{"formula": "Al4HgMnSe8", "sg": "F-43m, no. 216", "xc": "HSE06 hybrid DFT", "remark": "not the ground state", "largest local spin magnetic moment μ_spin [μB]": 4.453}